According to PBE, Lu4Bi3P [#221] (remark: doubtful) has a volume of 28.0 Å³ per atom.
According to EAM (force field), Co2Ni2CuPd [#156] (-1% uniaxial strain along [0001]) has a volume of 11.9 Å³ per atom.